Calculated properties

## Sc8P3NS3 [R-3m, #166]
DFT-r2SCAN results
volume: 18.4 Å3/atom

## Mg2SnS4 [P4_122, #91]
DFT-r2SCAN results
rigidity modulus: 28.7 GPa
Young's modulus of elasticity: 75.5 GPa
Poisson ratio: 0.32
crystal density: 3.25 g/cm3
bulk modulus B: 68.5 GPa
universal anisotropy: 1.2
expt.: Mg2SnS4 (orthorhombic, Pnma): density 3.237 g/cm³ (single crystal, calculated from X-ray cell)

## NH4YbCl3 [R3, #146]
DFT-r2SCAN results
density of states effective mass for electrons: 0.46 m0
effective density of states in the conduction band at 300 K: 7.7e+18 cm⁻³
energy of the next conduction band above the lowest one: 1.09 eV
DOS effective mass m*_DOS (holes): 47 m0
effective density of states in the valence band at 300 K: 8e+21 cm⁻³
energy separation between the two highest valence bands: 0.00 eV

## La2Y2Ag [I4/mmm, #139]
DFT-r2SCAN results
occupation n_5d per La atom: 2.4
centre of gravity of the occupied La 5d states with respect to the Fermi energy: -0.92 eV
occupation n_4f per La atom: 0.1
centre of gravity of the occupied La 4f states with respect to the Fermi energy: -0.59 eV
occupation n_4d per Y atom: 2.0
centre of gravity of the occupied Y 4d states with respect to the Fermi energy: -1.20 eV

## TiAgZn4 [P6/mmm]
DFT-r2SCAN results
rigidity modulus: 48.9 GPa
Young's modulus of elasticity: 126 GPa
Poisson ratio: 0.29
crystal density: 7.63 g/cm3
bulk modulus B: 101 GPa
universal anisotropy: 0.69

## Sc6RhO12 [R-3]
DFT-r2SCAN results
main component Vzz of the EFG tensor at Sc: -5.44 ×10²¹ V/m²
EFG asymmetry parameter η at the Sc site: 0.46
magnitude of the Sc quadrupole coupling constant: 28.9 MHz
maximum scandium nuclear quadrupole resonance (NQR) frequency: 6.06 MHz
main component Vzz of the EFG tensor at Rh: 1.97 ×10²¹ V/m²
EFG asymmetry parameter η at the Rh site: 0.11

## CaLa3Mg2 [P4/mmm]
DFT-r2SCAN results
occupation n_5d per La atom: 2.7
centre of gravity of the occupied La 5d states with respect to the Fermi energy: -0.92 eV
occupation n_4f per La atom: 0.1
centre of gravity of the occupied La 4f states with respect to the Fermi energy: -0.56 eV

## Na4CuMo3O12 [P-1, #2]
DFT-r2SCAN results
distance to the convex hull: 15 meV per atom
crystal binding energy relative to isolated atoms: 5.02 eV atom⁻¹
crystal density: 3.73 g/cm3